Calculated properties

ScB₂N₃ [#176], on the lattice of AlB2N3 by rVV10 → calculated minimum direct band gap 1.699 eV
C4H6N6O3 [C2/c], -1.2% biaxial strain in the (001) plane by HSE06+D3 → calculated minimum direct band gap 3.343 eV
TeOI₂ [#59] by rev-vdW-DF2 → calculated minimum direct band gap 1.397 eV
C₂₆H₂₆I₂N₂S₃ [#2] by r2SCAN+D3(BJ) → calculated minimum direct band gap 1.058 eV
C₁₀H₁₂N₂ [#9], at 2 GPa by rVV10 (remark: doubtful: the cell isn't fully relaxed) → calculated minimum direct band gap 2.687 eV
Rb2K2AgAuP2 [Pm], +1.5% biaxial strain in the (010) plane, other dimensions held by N12 → calculated minimum direct band gap 1.202 eV
C₁₀H₄F₂O₂Se [#62] by r2SCAN+D3(BJ) → calculated minimum direct band gap 3.595 eV
InAlO3 [R3c], -3% biaxial strain in the (10-10) plane, other dimensions held by DFT-HSE06 → calculated minimum direct band gap 4.339 eV